{"formula": "U11N9", "sg": "C2/m", "case": "no spin", "xc": "DFT-r2SCAN", "mass per unit volume [g/cm^3]": 15.31, "E_coh [eV/atom]": 6.34, "D(EF) [per eV per atom]": 2.716}